First-principles data

## cubic diamond (carbon), +0.75% equibiaxial strain in (111)
non-SCC DFTB (tight binding) results
energy relative to the unstrained cell: 2.653 meV/atom
mean in-plane stress, positive in tension: 9.786 GPa

## LaN3O6 [R3m], -3.6% biaxial strain in the (0001) plane, other dimensions held
MACE-MPA-0 (machine-learned potential) results
remark: doubtful: it relaxed to a cell whose proportions differ from the given one's by over 8%
energy relative to the unstrained cell: 13.43 meV/atom
mean in-plane stress, positive in tension: -4.586 GPa